compound	space group	method	net magnetic moment μ [μB/atom]
tetragonal LuRuH	#123	r²SCAN+rVV10	0.0
monoclinic Ga₂Si₅N₈	#6	r2SCAN meta-GGA	0.0
hexagonal YCuSi	#194	r²SCAN+rVV10	0.0
hexagonal MgAg₃	#194	r2SCAN meta-GGA	0.0